At the r2SCAN level, AlCo6Mn5 in Cmmm shows a mean Bader basin volume (Mn) of 10.5 Å³, a mean Bader basin volume (Co) of 13.2 Å³ and a mean Bader basin volume (Al) of 5.5 Å³. At the r2SCAN level, HfPt5Sb in P4/mmm shows a mean Bader basin volume (Hf) of 11.3 Å³, a mean Bader basin volume (Pt) of 18.9 Å³ and a mean Bader basin volume (Sb) of 17.6 Å³. At the r2SCAN+rVV10 level, AgCl5KSc in C2/c shows a mean Bader basin volume (K) of 21.9 Å³, a mean Bader basin volume (Ag) of 23.5 Å³, a mean Bader basin volume (Sc) of 9.7 Å³ and a mean Bader basin volume (Cl) of 31.2 Å³. At the r2SCAN+U+rVV10 level, Cl2FeO2Sc in Pmm2 shows a mean Bader basin volume (Fe) of 8.5 Å³, a mean Bader basin volume (Sc) of 8.8 Å³, a mean Bader basin volume (O) of 13.3 Å³ and a mean Bader basin volume (Cl) of 30.3 Å³. At the r2SCAN+rVV10 level, Cu3PTe4 in Pmn21 shows a mean Bader basin volume (Cu) of 16.5 Å³, a mean Bader basin volume (P) of 21.5 Å³ and a mean Bader basin volume (Te) of 32.5 Å³. According to r2SCAN+rVV10, AsTe3Ti3 in P63/m has a mean Bader basin volume (Ti) of 11.0 Å³, a mean Bader basin volume (As) of 24.9 Å³ and a mean Bader basin volume (Te) of 36.4 Å³. According to r2SCAN, AuRh2Si in P4/mmm has a mean Bader basin volume (Rh) of 15.2 Å³, a mean Bader basin volume (Au) of 17.8 Å³ and a mean Bader basin volume (Si) of 8.4 Å³. According to r2SCAN, LaZr2F11 in Ibam has a mean Bader basin volume (La) of 17.8 Å³, a mean Bader basin volume (Zr) of 9.7 Å³ and a mean Bader basin volume (F) of 15.2 Å³. According to r2SCAN, Ag2Sr in P6/mmm has a mean Bader basin volume (Sr) of 20.6 Å³ and a mean Bader basin volume (Ag) of 29.6 Å³. According to r2SCAN+U, CoKLuO3 in Cmcm has a mean Bader basin volume (K) of 20.5 Å³, a mean Bader basin volume (Lu) of 12.1 Å³, a mean Bader basin volume (Co) of 11.1 Å³ and a mean Bader basin volume (O) of 16.9 Å³. At the r2SCAN level, Co4InY4 in C2/m shows a mean Bader basin volume (Y) of 17.1 Å³, a mean Bader basin volume (Co) of 22.4 Å³ and a mean Bader basin volume (In) of 25.8 Å³. According to r2SCAN, Al2Ca4O11Si2 in C2 has a mean Bader basin volume (Ca) of 11.3 Å³, a mean Bader basin volume (Al) of 3.1 Å³, a mean Bader basin volume (Si) of 2.7 Å³ and a mean Bader basin volume (O) of 13.5 Å³. According to r2SCAN+U, SrNpZrO6 in P-31c has a mean Bader basin volume (Sr) of 18.1 Å³, a mean Bader basin volume (Np) of 14.3 Å³, a mean Bader basin volume (Zr) of 10.4 Å³ and a mean Bader basin volume (O) of 16.5 Å³. At the r2SCAN level, AsF8K2 in C2/m shows a mean Bader basin volume (K) of 19.4 Å³, a mean Bader basin volume (As) of 5.0 Å³ and a mean Bader basin volume (F) of 16.2 Å³. According to r2SCAN, FeSbTi in Pnma has a mean Bader basin volume (Ti) of 11.7 Å³, a mean Bader basin volume (Fe) of 13.9 Å³ and a mean Bader basin volume (Sb) of 25.7 Å³. According to r2SCAN, Cu15La2Pd2 in R-3m has a mean Bader basin volume (La) of 20.2 Å³, a mean Bader basin volume (Pd) of 16.4 Å³ and a mean Bader basin volume (Cu) of 13.3 Å³. According to r2SCAN, MnNi9Al2 in P4/mmm has a mean Bader basin volume (Mn) of 10.0 Å³, a mean Bader basin volume (Ni) of 12.5 Å³ and a mean Bader basin volume (Al) of 5.0 Å³. At the r2SCAN+rVV10 level, BeCsSbTe3 in P21/m shows a mean Bader basin volume (Cs) of 39.2 Å³, a mean Bader basin volume (Be) of 3.4 Å³, a mean Bader basin volume (Sb) of 24.6 Å³ and a mean Bader basin volume (Te) of 46.5 Å³. According to r2SCAN, Cu6Si2Y in P4/mmm has a mean Bader basin volume (Y) of 14.8 Å³, a mean Bader basin volume (Cu) of 12.7 Å³ and a mean Bader basin volume (Si) of 16.7 Å³. According to r2SCAN, Ca2Ir2Sn in Immm has a mean Bader basin volume (Ca) of 13.7 Å³, a mean Bader basin volume (Ir) of 29.2 Å³ and a mean Bader basin volume (Sn) of 24.9 Å³. At the r2SCAN+rVV10 level, NH4F·NH3 in Pca21 shows a mean Bader basin volume (N) of 19.3 Å³, a mean Bader basin volume (H) of 2.9 Å³ and a mean Bader basin volume (F) of 16.5 Å³. At the r2SCAN+U level, BaCoFO4P in P212121 shows a mean Bader basin volume (Ba) of 23.1 Å³, a mean Bader basin volume (Co) of 9.9 Å³, a mean Bader basin volume (P) of 2.8 Å³, a mean Bader basin volume (O) of 14.2 Å³ and a mean Bader basin volume (F) of 13.5 Å³. According to r2SCAN, AgAl2Au4Zn in R-3m has a mean Bader basin volume (Ag) of 15.5 Å³, a mean Bader basin volume (Au) of 22.1 Å³, a mean Bader basin volume (Zn) of 10.9 Å³ and a mean Bader basin volume (Al) of 7.7 Å³. According to r2SCAN+rVV10, CsSb4Cl13 in I-4 has a mean Bader basin volume (Cs) of 38.5 Å³, a mean Bader basin volume (Sb) of 22.3 Å³ and a mean Bader basin volume (Cl) of 30.4 Å³.